First-principles data

When the band of the antisymmetric C-H stretch of CH3 bonded to N (the higher in wavenumber of 2 such; 9 modes per cell) at the reacting site after the step HfCp(NMe2)3 → Hf(C5H5)(NMe2)2* + NMe2* on clean p(2×2)-reconstructed Si(100) surface with asymmetric dimers (1.2 nm² cell) is calculated with DFT (PBEsol) (remark: not checked against measurements; the product may have lower forms; rough, from few k-points), the in-plane infrared intensity Ix + Iy per cell is 150 km/mol.
We ran r2SCAN+rVV10 on the band of the Si-O stretch of OH bonded to Si (the lower in wavenumber of 2 such; one mode per cell) at the reacting site after the step O-H* + SiMe2(NMe2)2 → O-SiMe(NMe2)2* + CH4 on a-SiO2 (4.1 OH/nm²) (1.5 nm² cell) (remark: not checked against measurements; one small patch, and a learned potential made the glass; the product may have lower forms) and found that its absolute IR intensity A per cell (E-field perpendicular to the surface) is 4.7 km/mol.
When the band of the symmetric C-H stretch of CH2 bonded to two C (one mode per cell) at the reacting site after the step O-H* + Ru(EtCp)2 → O-Ru(EtCp)* + EtCpH on (0001)-oriented α-Al2O3 with a hydroxylated surface (15.3 bridging OH sites/nm²) (1.4 nm² cell) is calculated with rev-vdW-DF2 (remark: not checked against measurements; the product may have lower forms), the absolute IR intensity A per cell (E-field perpendicular to the surface) is 2.3 km/mol.
We ran rev-vdW-DF2 on the band of the twist of NH2 bonded to Hf and Si (mixed with the rock of NH2 bonded to Hf and Si; the lower in wavenumber of 2 such; one mode per cell) at the reacting site before the step N-H* + N-Hf(NH2)3* → (N)2Hf(NH2)2* + NH3 (earlier: HfCl4 binds at N-H and loses Cl as HCl, then NH3 replaces the grafted group's Cl with NH2, releasing HCl (three times)) on (0001) face of beta-Si3N4 carrying 6.0 NH2 sites and 6.0 NH sites per nm² (1.5 nm² cell) (remark: not checked against measurements) and found that its absolute IR intensity A per cell (E-field perpendicular to the surface) is 4.5 km/mol.
We ran DFT (PBEsol) on the band of the O-H stretch of weakly hydrogen-bonded OH bonded to Ga (one mode per cell) at the reacting site before the step O-H* + SiH3(NiPr2) → O-SiH3* + HNiPr2 on amorphous InGaZnO4 with 6.9 OH per nm² (1.2 nm² cell) (remark: not checked against measurements; one small patch, and a learned potential made the glass; rough, from few k-points) and found that its in-plane infrared intensity Ix + Iy per cell is 420 km/mol.
We ran rev-vdW-DF2 on the band of the Mo-Cl stretch of Cl bonded to Mo (mixed with the skeletal bend at Mo bonded to Cl, Ge and two O; one mode per cell) at the reacting site after the step Ge-H* + MoO2Cl2 → Ge-MoO2Cl* + HCl on H-passivated Ge(111) surface with one H bonded to each top-layer Ge (1.2 nm² cell) (remark: not checked against measurements; the product may have lower forms) and found that its absolute IR intensity A per cell (E-field perpendicular to the surface) is 15 km/mol.
We ran DFT (PBEsol) on the band of the Al-N stretch of NH2 bonded to Al and Hf (one mode per cell) at the reacting site after the step N-H* + Hf(NMe2)4 → N-Hf(NMe2)3* + HNMe2 on NH2/H-terminated AlN(10-10) (one NH2 on each surface Al, one H on each surface N) (0.9 nm² cell) (remark: not checked against measurements; the product may have lower forms; rough, from few k-points) and found that its in-plane infrared intensity Ix + Iy per cell is 17 km/mol.
We ran DFT (PBEsol) on the band of the C-C stretch of CH bonded to two C and W (mixed with the bend of CH bonded to two C and three W; the lower in wavenumber of 2 such; 2 modes per cell) at the reacting site after the step RuCp2 → Ru(C5H5)* + C5H5* on bare (110)-oriented W (1.1 nm² cell) (remark: not checked against measurements; the product may have lower forms) and found that its absolute IR intensity A per cell (E-field perpendicular to the surface) is 1.7 km/mol.
When the band of the symmetric Ti-O stretch of O bonded to three Ru and Ti (mixed with the Ru-O stretch of O bonded to three Ru and Ti; one mode per cell) at the reacting site after the step Ti(NMe2)4 → Ti(NMe2)3* + NMe2* on Ru(0001) with 0.25 ML of O in hcp hollows, (2×2) (1.0 nm² cell) is calculated with rev-vdW-DF2 (remark: not checked against measurements; the product may have lower forms), the absolute IR intensity A per cell (E-field perpendicular to the surface) is 21 km/mol.
We ran r2SCAN+rVV10 on the band of the antisymmetric C-H stretch of CH3 bonded to N (the higher in wavenumber of 2 such; 4 modes per cell) at the reacting site after the step O-H* + Hf(NMe2)4 → O-Hf(NMe2)3* + HNMe2 on 4H-SiC(0001), with one OH on each top Si atom (1.0 nm² cell) (remark: not checked against measurements; an idealized termination; the product may have lower forms) and found that its absolute IR intensity A per cell (E-field perpendicular to the surface) is 8.3 km/mol.
When the band of the wag of CH2 bonded to two C (2 modes per cell) at the reacting site after the step Ru(EtCp)2 → C14H17Ru* + H* (Ru(EtCp)2 dissociates at a C-H bond of an ethyl's CH3) on iridium(111) carrying a quarter monolayer of oxygen in fcc hollows, (2×2) (1.0 nm² cell) is calculated with DFT (PBEsol) (remark: not checked against measurements; the product may have lower forms), the absolute IR intensity A per cell (E-field perpendicular to the surface) is 0.1 km/mol.
When the band of the O-H stretch of OH bonded to Hf (one mode per cell) at the reacting site before the step O-H* + AlEt3 → O-AlEt2* + C2H6 on hydroxylated (-111) surface of monoclinic HfO2 with 2.3 terminal OH/nm² and 2.3 bridging OH/nm² (1.3 nm² cell) is calculated with DFT (PBEsol) (remark: not checked against measurements; rough, from few k-points), the in-plane infrared intensity Ix + Iy per cell is 9.8 km/mol.
When the band of the antisymmetric deformation of CH3 bonded to three Mo (the higher in wavenumber of 2 such; one mode per cell) at the reacting site after the step OMe* → O* + CH3* (earlier: OMe is adsorbed alone) on bare (110)-oriented Mo (1.1 nm² cell) is calculated with r2SCAN+rVV10 (remark: not checked against measurements; the product may have lower forms), the absolute IR intensity A per cell (E-field perpendicular to the surface) is 0.0 km/mol.
We ran DFT (PBEsol) on the band of the antisymmetric Sn-O stretch of O bonded to Mo and three Sn (mixed with the Sn-O stretch of O bonded to Mo and Sn; the lower in wavenumber of 2 such; one mode per cell) at the reacting site after the step MoO2Cl2 → MoO2Cl* + Cl* on bare rutile SnO2(110) (1.3 nm² cell) (remark: not checked against measurements; the product may have lower forms) and found that its absolute IR intensity A per cell (E-field perpendicular to the surface) is 0.4 km/mol.
When the band of the symmetric Cu-O stretch of O bonded to three Cu (mixed with the antisymmetric Ru-O stretch of O bonded to three Cu and Ru; one mode per cell) at the reacting site after the step RuO4 → RuO3* + O* on bare Cu(111) (0.9 nm² cell) is calculated with r2SCAN+rVV10 (remark: not checked against measurements; the product may have lower forms), the absolute IR intensity A per cell (E-field perpendicular to the surface) is 2.3 km/mol.